Simulation summary

DFT-HSE06 gives Br_F in rutile magnesium fluoride in P42/mnm, no. 136 a ZPL position for electron capture by a center of charge +1 of 7.15 eV, a Franck-Condon shift dFC for capture of an electron by a center of charge +1 of 1.46 eV, an avg. phonon energy (e⁻ capture at q = +1) of 57 meV, a lower bound on the Huang–Rhys factor S for electron capture in charge state +1 of 25.6, a classical CC-diagram barrier to nonradiative electron trapping by a defect of charge +1 of 5.54 eV and a photoluminescence peak energy for radiative recombination of a conduction-band electron with the defect in charge state +1 of 5.69 eV.
r²SCAN+rVV10 with HSE06 band edges gives As_i in zinc-blende ZnTe (in the growth that favours it most, with chemical potentials relative to the elements of 0 eV for As) (remark: a lower state may be missing; an unsure finite-size correction; not checked against measurements) an E_form at the VBM (q = +3) of 2.21 eV.
DFT-HSE06 predicts that C on O's site next to interstitial Cu in monoclinic HfO2 in P21/c (charge 0, spin 1/2, on the O site with 4 Hf at a mean 2.20 Å, about C1 symmetry, nucleus: Cu with 1 C at 1.87 Å, 2 O at 1.91 to 1.98 Å and 3 Hf at 2.59 to 2.72 Å, part of the defect, 1.87 Å from the atom with the most spin) has a N↑ − N↓ in the atom's Voronoi cell of 0.112 electrons, a s-orbital spin population in the atom's PAW sphere of -0.003 electrons, a spin-up minus spin-down p occupation in the atom's PAW sphere of -0.004 electrons and a d-projected spin magnetization within the atom's PAW sphere of 0.124 electrons.
rev-vdW-DF2 predicts that RuCp2 adsorbed on Ru(0001) precovered with 7.5 CO per nm² (1.59 nm² cell) has a minimum bond length from adsorbed-species carbon to surface ruthenium of 2.33 Å, a d_max(Ru-C) within the adsorbate of 2.21 Å and a r_max(C–C), adsorbate-internal bonds of 1.47 Å.
DD-PBE0 on HSE06 geometries predicts that the (P_Ge + Y_Ge) complex in α-quartz germanium dioxide (charge +1, spin 1/2, about C1 symmetry, nucleus: Ge with 4 O at 1.74 Å, 4.42 Å from the atom with the most spin) (remark: a lower, rearranged state exists; the isotropic part lacks core polarization) has an isotropic ⁷³Ge hyperfine constant of 0.71 MHz and a b(⁷³Ge) (hyperfine tensor with A∥ = a + 2b) of -0.01 MHz.
r²SCAN-D4//ωB97X-D3(BJ) predicts that the gas-phase conversion of Ti(CH3O)3Cl to Ti(CH3O)4 via protonolysis by CH3OH with release of HCl (remark: the same calculation in ωB97M-V missed its lab check on activation energies; the saddle lies below the separated products) has a singlet TS enthalpy relative to isolated reactants (T = 298 K) of -3.9 kJ/mol.
optB88-vdW//rev-vdW-DF2 gives the elementary step Al(CH2CHCH2)(C2H5)* + * → Al(C2H5)* + CH2CHCH2* on Al-terminated Ni2Al3(10-11) (remark: the same calculation in rev-vdW-DF2 missed its lab check; the saddle has no imaginary mode on a rigid slab) a barrier height from the adsorbed reactant to the transition state of 0.02 eV.
HSE06 on r²SCAN geometries gives an O atom (bonded to 3 Ga; 2.61 Å from the defect) at interstitial H (charge -1; as H on metal; nearest metals Ga at 1.5 Å, Ga at 2.7 Å, Ga at 2.8 Å, Ga at 2.9 Å and Ga at 3.1 Å) in amorphous InGaO_x (In/Ga = 1/5) (remark: such values missed their lab check; a learned potential made the glass; usually not the lowest form at this charge) an electric quadrupole coupling constant C_Q of the O-17 nucleus of 6.12 MHz.